With harmonic transition-state theory on rev-vdW-DF2, we obtain for the reaction cyclo[C(CH2)CHCHCHCH]* + O* → cyclo[C(CH)CHCHCHCH]* + OH* on Ir(211) (remark: this method missed its lab check on barriers) a log10 of the forward rate constant in s⁻¹ (200 °C, per site at unit coverages) of -3.3, a log10 of the forward rate constant in s⁻¹ (300 °C, per site at unit coverages) of -0.5, a log10 of the forward rate constant in s⁻¹ (400 °C, per site at unit coverages) of 1.5 and a log10 of the backward rate constant in s⁻¹ (300 °C, per site at unit coverages) of 3.3.

Calculations on the reaction HF* → F* + H* on Al-terminated γ-TiAl(110) with harmonic transition-state theory on r2SCAN+rVV10//rev-vdW-DF2 (remark: the same calculation in rev-vdW-DF2 missed its lab check on barriers; the slab's lower magnetic state isn't used) yield a log10 of the forward rate constant in s⁻¹ (200 °C) of 10.8, a log10 of the forward rate constant in s⁻¹ (300 °C) of 10.9, a log10 of the forward rate constant in s⁻¹ (400 °C) of 10.9, a log10 of the backward rate constant in s⁻¹ (300 °C, per site at unit coverages) of -4.1 and a log10 of the reaction probability per collision from the gas (300 °C) of -0.6.

With harmonic transition-state theory on rev-vdW-DF2, we obtain for the reaction SiHF2* → SiHF* + F* on Ni/Si-terminated NiSi(010) (axes b < a < c) (remark: this method missed its lab check on barriers) a log10 of the forward rate constant in s⁻¹ (200 °C) of 10.8, a log10 of the forward rate constant in s⁻¹ (300 °C) of 11.1, a log10 of the forward rate constant in s⁻¹ (400 °C) of 11.3 and a log10 of the backward rate constant in s⁻¹ (300 °C, per site at unit coverages) of 6.8.

With harmonic transition-state theory on RPBE//rev-vdW-DF2, we obtain for the elementary step HI* → H* + I* on O/Mo(110) (O precoverage 10.7 nm⁻²) (supercell area of 1.12 nm²) (remark: the layer has a lower arrangement that the search missed; the saddle is mainly another motion than the bond's breaking) a log10 of the forward rate constant in s⁻¹ (200 °C) of 8.7, a log10 of the forward rate constant in s⁻¹ (300 °C) of 9.4 and a log10 of the forward rate constant in s⁻¹ (400 °C) of 10.0.

With harmonic transition-state theory on RPBE//rev-vdW-DF2, we obtain for the reaction SiI2N(C(CH3)(NCH(CH3)2))(CH(CH3)2)* → iPr-amd* + SiI2* on Co/Si-terminated CoSi(100) (iPr-amd: N,N'-diisopropylacetamidinate) (remark: the barrier may be too low, as DFT didn't follow the whole path) a log10 of the forward rate constant in s⁻¹ (200 °C) of 10.4, a log10 of the forward rate constant in s⁻¹ (300 °C) of 10.9, a log10 of the forward rate constant in s⁻¹ (400 °C) of 11.2 and a log10 of the backward rate constant in s⁻¹ (300 °C, per site at unit coverages) of -2.8.

Calculations on the reaction Ru(acac)2(CO)2* → Ru(acac)(CO)2* + acac* on Ru(0001) precovered with 5.7 NH per nm² (1.59 nm² cell, acac: acetylacetonate) with harmonic transition-state theory on r2SCAN+rVV10//rev-vdW-DF2 (remark: the same calculation in rev-vdW-DF2 missed its lab check on clean surfaces' barriers; DFT didn't follow the whole path; may be too fast, as any rise to the separated fragments isn't counted) yield a log10 of the forward rate constant in s⁻¹ (200 °C) of 5.3, a log10 of the forward rate constant in s⁻¹ (300 °C) of 6.9 and a log10 of the forward rate constant in s⁻¹ (400 °C) of 8.0.

Calculations on *RhHCl2 + *H → *RhCl2 + *H2 on Rh(111) with harmonic transition-state theory on rev-vdW-DF2 (remark: this method missed its lab check on barriers; only an estimate, as no saddle converged) yield a log10 of the forward rate constant in s⁻¹ (200 °C, per site at unit coverages) of 7.5, a log10 of the forward rate constant in s⁻¹ (300 °C, per site at unit coverages) of 8.6, a log10 of the forward rate constant in s⁻¹ (400 °C, per site at unit coverages) of 9.3 and a log10 of the backward rate constant in s⁻¹ (300 °C, per site at unit coverages) of 12.1.

Calculations on the bond scission of adsorbed Ru(CO)2 that gives Ru(CO)* and CO* on the Al-terminated (100) surface of RuAl with harmonic transition-state theory on r2SCAN+rVV10//rev-vdW-DF2 (remark: the same calculation in rev-vdW-DF2 missed its lab check on barriers) yield a log10 of the forward rate constant in s⁻¹ (200 °C) of -11.1, a log10 of the forward rate constant in s⁻¹ (300 °C) of -7.0, a log10 of the forward rate constant in s⁻¹ (400 °C) of -4.2 and a log10 of the backward rate constant in s⁻¹ (300 °C, per site at unit coverages) of 6.8.

Calculations on CNH* → NH* + C* on Si-terminated NbSi2(10-12) with harmonic transition-state theory on RPBE//rev-vdW-DF2 yield a log10 of the forward rate constant in s⁻¹ (200 °C) of -0.3, a log10 of the forward rate constant in s⁻¹ (300 °C) of 2.1 and a log10 of the forward rate constant in s⁻¹ (400 °C) of 3.8.

Calculations on *SiCl4 → *SiCl3 + *Cl on NiSi2(111) (Si-terminated) with harmonic transition-state theory on optB88-vdW//rev-vdW-DF2 (remark: the same calculation in rev-vdW-DF2 missed its lab check on barriers) yield a log10 of the forward rate constant in s⁻¹ (200 °C) of 5.8, a log10 of the forward rate constant in s⁻¹ (300 °C) of 7.0, a log10 of the forward rate constant in s⁻¹ (400 °C) of 7.8, a log10 of the backward rate constant in s⁻¹ (300 °C, per site at unit coverages) of -2.5 and a log10 of the reaction probability per collision from the gas (300 °C) of -4.6.

Calculations on the reaction CH2OH* → CH2* + OH* on Si/Ti-terminated C54-TiSi2(131) (axes a < b < c) with harmonic transition-state theory on rev-vdW-DF2 (remark: this method missed its lab check on barriers) yield a log10 of the forward rate constant in s⁻¹ (200 °C) of 9.1, a log10 of the forward rate constant in s⁻¹ (300 °C) of 9.8, a log10 of the forward rate constant in s⁻¹ (400 °C) of 10.3 and a log10 of the backward rate constant in s⁻¹ (300 °C, per site at unit coverages) of -6.2.

Calculations on the reaction cyclo[CCHCHCHCH]* → CHCHCHCHC* on Si-terminated tetragonal MoSi2(112) with harmonic transition-state theory on rev-vdW-DF2 (remark: this method missed its lab check on barriers; the barrier may be too low, as DFT didn't follow the whole path) yield a log10 of the forward rate constant in s⁻¹ (200 °C) of 4.7, a log10 of the forward rate constant in s⁻¹ (300 °C) of 6.2 and a log10 of the forward rate constant in s⁻¹ (400 °C) of 7.2.

With harmonic transition-state theory on optB88-vdW//rev-vdW-DF2, we obtain for the reaction NiH(tmeda)Cl* + H* → Ni(tmeda)Cl* + H2* on Al/Ni-terminated NiAl(110) (tmeda: tetramethylethylenediamine) (remark: the same calculation in rev-vdW-DF2 missed its lab check on barriers; only an estimate, as no saddle converged; further bonds break past the saddle) a log10 of the forward rate constant in s⁻¹ (200 °C, per site at unit coverages) of 2.9, a log10 of the forward rate constant in s⁻¹ (300 °C, per site at unit coverages) of 4.9, a log10 of the forward rate constant in s⁻¹ (400 °C, per site at unit coverages) of 6.3 and a log10 of the backward rate constant in s⁻¹ (300 °C, per site at unit coverages) of 7.3.

With harmonic transition-state theory on rev-vdW-DF2, we obtain for the surface reaction PtCl2* → PtCl* + Cl* on the Si-terminated PtSi(011) surface (axes b < a < c) (remark: this method missed its lab check on barriers; the surface itself rearranges) a log10 of the forward rate constant in s⁻¹ (200 °C) of 7.8, a log10 of the forward rate constant in s⁻¹ (300 °C) of 8.5, a log10 of the forward rate constant in s⁻¹ (400 °C) of 9.0 and a log10 of the backward rate constant in s⁻¹ (300 °C, per site at unit coverages) of 3.1.

With harmonic transition-state theory on rev-vdW-DF2, we obtain for the reaction Ta(N(CH3)2)* + H* → Ta* + HN(CH3)2* on N-terminated ε-TaN(10-11) (remark: this method missed its lab check on barriers; the saddle is only one stage's, and another may be higher; DFT didn't follow the whole path) a log10 of the forward rate constant in s⁻¹ (200 °C, per site at unit coverages) of -13.8, a log10 of the forward rate constant in s⁻¹ (300 °C, per site at unit coverages) of -9.3, a log10 of the forward rate constant in s⁻¹ (400 °C, per site at unit coverages) of -6.1 and a log10 of the backward rate constant in s⁻¹ (300 °C, per site at unit coverages) of 3.6.

Calculations on the reaction cyclo[CH2CH2CHCHCH]* → CpH* + H* on Si-terminated Mo3Si(110) with harmonic transition-state theory on rev-vdW-DF2 (remark: this method missed its lab check on barriers) yield a log10 of the forward rate constant in s⁻¹ (200 °C) of 5.5, a log10 of the forward rate constant in s⁻¹ (300 °C) of 6.7, a log10 of the forward rate constant in s⁻¹ (400 °C) of 7.5 and a log10 of the backward rate constant in s⁻¹ (300 °C, per site at unit coverages) of 8.9.

With harmonic transition-state theory on optB88-vdW//rev-vdW-DF2, we obtain for WCl5* + SiCl3* → WCl4* + SiCl4* on tetragonal WSi2(112) (Si termination) (remark: the same calculation in rev-vdW-DF2 missed its lab check on barriers; the saddle is mainly another motion than the bond's breaking; a reactant or product has no intact minimum; further bonds break past the saddle) a log10 of the forward rate constant in s⁻¹ (200 °C, per site at unit coverages) of -2.5, a log10 of the forward rate constant in s⁻¹ (300 °C, per site at unit coverages) of -0.1 and a log10 of the forward rate constant in s⁻¹ (400 °C, per site at unit coverages) of 1.5.

With harmonic transition-state theory on rev-vdW-DF2, we obtain for the surface reaction CH3N(CH2)CHCHN(CH2)CH2* → CH3N(CH)CHCHN(CH2)CH2* + H* on the Ni-terminated δ-Ni2Si(100) surface (axes b < a < c) (remark: this method missed its lab check on barriers) a log10 of the forward rate constant in s⁻¹ (200 °C) of 4.7, a log10 of the forward rate constant in s⁻¹ (300 °C) of 6.1, a log10 of the forward rate constant in s⁻¹ (400 °C) of 7.1 and a log10 of the backward rate constant in s⁻¹ (300 °C, per site at unit coverages) of 9.0.

With harmonic transition-state theory on optB88-vdW//rev-vdW-DF2, we obtain for the formation of surface-bound C6H6 and H from adsorbed cyclo[CH2CHCHCHCHCH] on Ni(111) (remark: the same calculation in rev-vdW-DF2 missed its lab check on barriers) a log10 of the forward rate constant in s⁻¹ (200 °C) of 9.5, a log10 of the forward rate constant in s⁻¹ (300 °C) of 10.1, a log10 of the forward rate constant in s⁻¹ (400 °C) of 10.6 and a log10 of the backward rate constant in s⁻¹ (300 °C, per site at unit coverages) of 3.6.